First-principles data

Compound & Space group & System & Functional & Remark & Surface formation energy [J/m²] & experiment \\
\hline
fcc copper(111) slab & - & thickness t = 22.7 Å & EAM (force field) & - & 1.2 & Cu (fcc, Fm-3m): mean surface energy 1.7 J/m² \\
TiPtSiGe(100) slab & Pmn2$_{1}$, no. 31 & thickness t = 7.2 Å & DFT (PBE) & - & 1.5 & - \\
Ir$_{3}$Rh(010) slab & C2/m, no. 12 & thickness t = 4.1 Å & PET-OMat-S (machine-learned potential) & - & 2.7 & - \\
Zr$_{3}$CN$_{2}$(10$\bar{1}$0) slab & P$\bar{3}$m1, no. 164 & thickness t = 11.3 Å & DFT (LDA) & doubtful: it includes the strain energy of another functional's geometry & 3.2 & - \\
AgO$_{4}$I(100) slab & I$\bar{4}$2m, no. 121 & thickness t = 10.4 Å & PBE+D3 & doubtful: it includes the strain energy of another functional's geometry & 0.4 & - \\
cubic aluminum antimonide(110) slab & - & thickness t = 4.4 Å & PET-OMAD-S (machine-learned potential) & - & 0.5 & - \\
TiCrC$_{2}$(11$\bar{2}$0) slab & R$\bar{3}$m, no. 166 & thickness t = 8.8 Å & DFT (LDA) & doubtful: it includes the strain energy of another functional's geometry & 3.3 & - \\
CoNi$_{2}$Si$_{6}$(10$\bar{1}$0) slab & P$\bar{3}$m1, no. 164 & thickness t = 9.8 Å & DFT (LDA) & doubtful: it includes the strain energy of another functional's geometry & 2.0 & - \\
CdHgAsI(11$\bar{2}$0) slab & R3m, no. 160 & thickness t = 8.9 Å & vdW-DF-cx & doubtful: it includes the strain energy of another functional's geometry & 0.3 & - \\
ordered TiGe$_{0.5}$Si$_{1.5}$(100) slab & C2, no. 5 & thickness t = 6.4 Å & DFT (PBE) & - & 1.7 & - \\
NbMoCr$_{2}$N$_{2}$(110) slab & P4mm, no. 99 & thickness t = 4.2 Å & DFT (PBE) & doubtful & 1.8 & - \\
FeCoNi(100) slab & I4mm, no. 107 & thickness t = 6.1 Å & SevenNet-0 (machine-learned potential) & - & 2.2 & - \\
titanium dioxide-B(100) slab & - & thickness t = 5.8 Å & SevenNet-0 (machine-learned potential) & - & 0.4 & TiO2 (rutile, P42/mnm): mean surface energy 2.2 J/m² (calorimetry) \\
Pt$_{2}$Ga$_{3}$(0001) slab & P$\bar{3}$m1, no. 164 & thickness t = 10.4 Å & PET-MAD-S 1.6 (machine-learned potential) & - & 1.2 & - \\
wurtzite aluminum phosphide(11$\bar{2}$0) slab & P6$_{3}$mc, no. 186 & thickness t = 5.8 Å & AM05 & - & 0.9 & - \\
PdNiGeSi & Pmn21 & (010) surface, 11.5 Å film & DFT (PBE) & - & 1.3 & - \\